Simulation summary

Task: estimate the HSE06-D3(BJ)//r2SCAN+rVV10 result for the etch step (*NH)3SiF + CH3F(g) → (*NH)2SiF2 + *NH(CH3) (CH3F breaking the Si-N back bond; NH in place of three of the site's O neighbours) on α-cristobalite SiO2(101) with 4.9 single Si-OH groups per nm² (1.63 nm² supercell) (remark: r2SCAN+rVV10 missed its lab check on barriers).
Answer: E_a from the adsorbed state 2.91 eV, transition-state energy vs. reactants at infinite separation 2.56 eV and reverse activation barrier, E_a,rev 3.02 eV

Q: What does r2SCAN+rVV10 give for the reaction SiH3CH3(g) → SiH2CH3* + H* (dissociative adsorption) at the two atoms of one dimer (bare Si and bare Si) on clean strained Si(001)-(2×1), ε_∥ = −1.5% (2.29 nm² supercell) (remark: this method missed its lab check on barriers)?
A: The E_a from the adsorbed state is 0.29 eV, the saddle-point energy relative to the separated reactants is -0.29 eV and the barrier for the reverse reaction is 2.03 eV.